DFT-r2SCAN predicts that CdSn₃O₇ [P-1] has an E_form of -1.71 eV/atom. DFT-r2SCAN predicts that Ni2Pd4GaSi5 [P21] has an E_form of -0.51 eV/atom. DFT-r2SCAN gives FeNiGa [F-43m] an E_form of -0.04 eV/atom. optB86b-vdW gives GaOCl [Pca21] an E_form of -1.66 eV/atom.